First-principles data

a shorted capacitor of tetragonal (P4mm) PbTiO3 (001) on SrO-ended SrRuO3(001) and under SrO-ended SrVO3(001) (17 cation planes thick, ending in TiO2, cubic perovskite SrRuO3 and cubic perovskite SrVO3 strained to fit the film, abrupt single-domain model, polarized away from the top interface, at the interface that the polarization points toward) was studied in r²SCAN+rVV10 (remark: not checked against measurements), where its areal density of Ti(film)–O(electrode) contacts equals 6.6 per nm², its min. contact length (film Ti to electrode O) equals 1.81 Å, its average contact length d_avg from titanium in the film to oxygen in the electrode equals 1.81 Å, its areal density of O(film)–Sr(electrode) contacts equals 26.6 per nm², its min. contact length (film O to electrode Sr) equals 2.96 Å and its average contact length d_avg from oxygen in the film to strontium in the electrode equals 2.96 Å.